{"formula": "Ti₁₀Hg₂PbB₁₆", "sg": "No. 156", "xc": "PBEsol", "Wulff-averaged surface energy [J m-2]": 1.34, "area fraction of the dominant facet family in the Wulff shape [%]": 71, "Wulff shape flatness": 5.08, "elongation ratio of the Wulff shape": 1}
{"formula": "(H₃O)LiSO₄", "sg": "No. 33", "xc": "r2SCAN", "volume per atom [Å^3/atom]": 9.9}
{"formula": "ZnSiP₂", "sg": "No. 33", "xc": "HSE06", "formation energy per atom [eV/atom]": -0.39, "lab value": "ZnSiP2 (I-42d): formation enthalpy -123.9 kJ/mol, or -0.321 eV/atom"}
{"formula": "PdGa5Al3O14", "sg": "Cm", "xc": "r2SCAN", "volume per atom [Å^3/atom]": 10.4}
{"formula": "Gd₈AgGa₇O₂₄", "sg": "No. 2", "xc": "r2SCAN", "volume per atom [Å^3/atom]": 11.5}
{"formula": "Nb2MoSiTe6", "sg": "Pnma", "xc": "optB86b-vdW", "volume per atom [Å^3/atom]": 25.5}
{"formula": "TlAgMgHgS₄", "sg": "No. 82", "xc": "r2SCAN", "net magnetic moment μ [μB per atom]": 0.00}
{"formula": "Bi₂MgCd₂I₃Br₉", "sg": "No. 157", "xc": "HSEsol", "formation energy per atom [eV/atom]": -0.93}
{"formula": "La₂Th₃O", "sg": "No. 12", "case": "(010)-oriented surface", "xc": "r2SCAN", "work function [eV]": 2.83}
{"formula": "YCu₆Au₆", "sg": "No. 71", "xc": "r2SCAN", "theoretical density [g/cm^3]": 13.53, "energy relative to competing phases [meV per atom]": -3, "cohesive energy per atom [eV/atom]": 3.95, "DOS(EF) [per eV per atom]": 0.33}
{"formula": "KBa12Sr3Ir8Ta8O48", "sg": "F-43m", "xc": "PBEsol", "volume per atom [Å^3/atom]": 12.9}
{"formula": "Ta₄₈ReSi₁₅", "sg": "No. 1", "xc": "r2SCAN", "calculated bandgap [eV]": 0.00}
{"formula": "LiSiON", "sg": "Pca21", "xc": "r2SCAN", "modulus of rigidity [GPa]": 90, "Young's modulus E [GPa]": 213}
{"formula": "AlTi₃O₈", "sg": "No. 2", "case": "NSP calculation", "xc": "r2SCAN+U", "formation energy per atom [eV/atom]": -3.07}
{"formula": "PuOTe", "sg": "No. 129", "xc": "r2SCAN", "theoretical density [g/cm^3]": 10.55, "energy relative to competing phases [meV per atom]": 18, "cohesive energy per atom [eV/atom]": 5.20, "DOS(EF) [per eV per atom]": 0.20}
{"formula": "HfPb", "sg": "No. 129", "xc": "PBEsol", "volume per atom [Å^3/atom]": 25.4}
{"formula": "NaCoNiAl3Si", "sg": "P4/nmm", "xc": "r2SCAN", "net magnetic moment μ [μB per atom]": 0.00}
{"formula": "Li₉Ni₈Al₁₉", "sg": "No. 162", "case": "NSP calculation", "xc": "r2SCAN", "formation energy per atom [eV/atom]": -0.43}
{"formula": "ordered Sn₀.₅Ge₀.₅O₂", "sg": "No. 65", "xc": "B3LYP", "net magnetic moment μ [μB per atom]": 0.00}
{"formula": "Sc₂PtAs", "sg": "No. 63", "xc": "r2SCAN", "B0 [GPa]": 107}
{"formula": "RbSc₁₃Ti₆S₃₂", "sg": "No. 10", "xc": "r2SCAN+rVV10", "volume per atom [Å^3/atom]": 22.3}
{"formula": "K2Ba9Sn3O4", "sg": "Cmmm", "xc": "r2SCAN+rVV10", "formation energy per atom [eV/atom]": -1.62}
{"formula": "Fe₈Ga", "sg": "No. 12", "case": "(601̄)-oriented surface", "xc": "r2SCAN", "surface energy σ [J m-2]": 2.35}
{"formula": "Ti3Ir2SnO", "sg": "Fd-3m", "case": "(111) surface", "xc": "r2SCAN", "surface energy σ [J m-2]": 1.69}
{"formula": "SnVO3(PO4)", "sg": "P-1", "xc": "r2SCAN+rVV10", "formation energy per atom [eV/atom]": -2.31}
{"formula": "PrGaO₃", "sg": "No. 62", "xc": "HSE06", "remark": "4f levels left out", "calculated smallest direct gap [eV]": 5.56}
{"formula": "BaTa₂O₆", "sg": "No. 63", "xc": "r2SCAN", "remark": "without LO-TO splitting", "highest optical phonon frequency at Γ [cm⁻¹]": 918}
{"formula": "GaAs2O6", "sg": "P63", "xc": "r2SCAN", "volume per atom [Å^3/atom]": 12.8}
{"formula": "Th₅N₄H₈", "sg": "No. 12", "xc": "r2SCAN", "calculated bandgap [eV]": 1.92}
{"formula": "La₂Pt₈As", "sg": "No. 38", "xc": "r2SCAN", "theoretical density [g/cm^3]": 15.17, "energy relative to competing phases [meV per atom]": -32, "cohesive energy per atom [eV/atom]": 6.04, "DOS(EF) [per eV per atom]": 0.41}
{"formula": "BaScSi", "sg": "No. 129", "xc": "r2SCAN+rVV10", "net magnetic moment μ [μB per atom]": 0.26}
{"formula": "PbSn2I6", "sg": "P-31m", "xc": "HSE06", "volume per atom [Å^3/atom]": 46.6}